Calculations on Au<sub>3</sub>AgCu<sub>2</sub> [P4/mmm] with DFT (r2SCAN) yield a volume of 15.5 Å³ per atom.